Calculated properties

## WTiSe2Te2 (P3m1)
vdW-DF2 results
remark: doubtful: it includes the strain energy of another functional's geometry
formation energy: -0.38 eV/atom

## Fe9CoPd2 (P4/mmm), +1.5% biaxial strain in the (001) plane, other dimensions held
DFT-PBEsol results
density of states within about 0.4 eV of the Fermi level: 0.846 states/eV per atom
spin polarisation near the Fermi level: -50.04 %
largest spin moment on one atom: 2.844 μB
mean in-plane stress, positive in tension: 5.798 GPa

## auricupride (Cu3Au)
PET-OMat-S (machine-learned potential) results
longitudinal speed of sound in a polycrystal: 4.046 km/s
transverse speed of sound in a polycrystal: 1.859 km/s
elastic Debye temperature: 262.7 K
expt.: Debye temperature 285 K (calorimetric, ordered)

## InB5Al2N8 (I-4m2)
PET-OMat-S (machine-learned potential) results
volume: 8.3 Å³/atom

## Ni4GeSn (P-6m2), at 2.5 GPa
DFT-r2SCAN results
change in volume: -1.355 %

## MgYLuO4 (I4mm)
DFT-PBEsol results
volume: 11.5 Å³/atom

## Ti2TaRu3 (Cmmm), +0.75% shear strain between [001] and [100]
DFT-PBEsol results
energy relative to the unstrained cell: 0.249 meV/atom
shear stress: 0.736 GPa

## W2GeSi3 (Pm), +1.5% uniaxial strain along [001]
SevenNet-l3i5 (machine-learned potential) results
energy relative to the unstrained cell: 2.609 meV/atom
uniaxial stress, positive in tension: 3.826 GPa

## Zn3STe2 (C222), +2.4% biaxial strain in the (001) plane
MACE-MPA-0 (machine-learned potential) results
volume: 26.9 Å³/atom

## InBPSb (R3m)
DFT-PBEsol results
lowest optical phonon at the zone centre (negative if imaginary): 62.74 cm⁻¹

## Sc2YInO6 (R3)
DFT-PBEsol results
electron effective mass: 0.50 m_e

## NiPt6Si (P4/mmm)
DFT-PBEsol results
remark: doubtful
largest spin moment on one atom: 0.480 μB